Within r²SCAN+rVV10, EuLuAgTe<sub>3</sub> (space group Cmcm, #63) is found to have an electron effective mass of 0.66 m_e.

Within r²SCAN+U, KTaVO<sub>5</sub> (space group C2/c, #15) is found to have an electron effective mass of 3.80 m_e.